First-principles data

compound & symmetry & method & remark & magnetization M [Bohr magnetons per atom] \\
\hline
Fe3CoCuAl5 & #6 & r²SCAN & the magnetic order is undecided & 0.05 \\
Ca2Ag2SiO5 & P4/nbm & r²SCAN & - & 0.00 \\
Nb2Cu2Be15 & #166 & r²SCAN & - & 0.00 \\
BaPdSc2O6 & #193 & r2SCAN+rVV10 & - & 0.00 \\
TiMoSe2S2 & #156 & r2SCAN+rVV10 & - & 0.00 \\
MnRh3Sb4 & P63/mmc & r2SCAN+rVV10 & - & 0.00 \\
Y2Mn2O3Se2 & #139 & r²SCAN & - & 0.00 \\
CuSi & #194 & r²SCAN & - & 0.00 \\
Al4TaV3B2O16 & P2/m & HSE06 & the magnetic order is undecided & 0.00 \\
VNiC & #129 & r²SCAN & - & 0.00 \\
KGa3Te8Cl12 & #155 & r2SCAN+rVV10 & - & 0.00 \\
Cs2BaMo2O8 & #166 & r2SCAN+U & - & 0.00 \\
NbRuSe4 & #12 & r2SCAN+rVV10 & - & 0.00 \\
Zn3O2Se & #36 & r2SCAN+rVV10 & - & 0.00 \\
SrTiO2 & #12 & r2SCAN+U & - & 0.02 \\
La4GdO7 & #8 & r²SCAN & the magnetic order is undecided & 0.00 \\
RhSiSe3Cl & P3m1 & r2SCAN+rVV10 & - & 0.00 \\
MnFe6Ga6 & Immm & r²SCAN & - & 1.31 \\
Ca(ClO4)2 & #147 & r²SCAN & - & 0.00 \\
Ba3HfSe5 & #62 & r²SCAN & - & 0.00 \\
ThVO4 & I41/amd & r2SCANh & - & 0.00 \\
BeSn2N2 & #6 & r2SCAN+rVV10 & - & 0.00 \\
AlBPN & #160 & r²SCAN & - & 0.00 \\
Fe4Mo2O9 & #2 & r2SCAN+U & - & 0.27 \\
Li2Mn3Ga2Te8 & #22 & r²SCAN & - & 0.00 \\
Co3B2 & #2 & r²SCAN & - & 0.56 \\
Zn2ZrO4 & Pca21 & r²SCAN & - & 0.00 \\
HfNb2O5 & #2 & r²SCAN & the magnetic order is undecided & 0.06 \\
Ta2VO7 & #65 & r2SCAN+U+rVV10 & the magnetic order is undecided & 0.00 \\
Ba2NiAlN3 & #29 & r2SCAN+rVV10 & - & 0.00 \\
CuMoS2 & #1 & r2SCAN+rVV10 & - & 0.00 \\
TlAgHg2Si2O2F12 & P1 & r²SCAN & - & 0.00 \\